Computed values

compound, space group, system, method, remark, result
Mg3ZnIn4As4Se4, R3m, -, DFT-r2SCAN, -, volume 27.1 Å3/atom
Y3AlO, Pm-3m, "neutral oxygen vacancy (VO), supercell size: 40 atoms, reference: pure elements", MACE-MPA-0 (machine-learned potential), -, formation energy 6.73 eV
Ga5Al7, C2/m, -, DFT-HSE06, -, density of states within about 0.4 eV of the Fermi energy 0.342 states/eV per atom
Zr6N7Br, P1, close pair, DFT-HSE06, -, computed largest gap near EF 1.103 eV; computed HOMO-LUMO energy gap ΔEHL 0.084 eV
Zr2PtNiGe4, Pm, -, DFT (LDA), -, density of states within about 0.4 eV of the Fermi energy 0.471 states/eV per atom
Mg2YCu9, C2/m, "neutral copper on the magnesium site (CuMg), 36-atom supercell", optB88-vdW, -, density of states within about 0.4 eV of the Fermi energy 0.398 states/eV per atom
SrCaPd2O6, Amm2, -, DFT-HSE06, doubtful: it includes the strain energy of another functional's geometry, mixing enthalpy with respect to Cmcm CaPdO3 and Cmcm SrPdO3 6.949 meV atom⁻¹
Ni2C, I4/mcm, -, BEEF-vdW, -, density of states within about 0.4 eV of the Fermi energy 0.591 states/eV per atom
BaMg2Au, -, "(001) surface slab, thickness ≈ 13 Å, indices referred to the ordered cell", DFT-PBEsol, -, density of states within about 0.2 eV of the Fermi energy 0.571 states/eV per atom
MoSi2-type OsAl2 (001), -, 8.3 Å thick film, DFT-PBEsol, -, computed band gap Eg 0.00 eV
Sr3As2 (010), Immm, 11.9 Å thick film, TM, doubtful: it includes the strain energy of another functional's geometry, surface energy γ 0.47 J m-2
RaAg2SiSe4, I222, -, HLE16, -, electron effective mass 0.31 m_0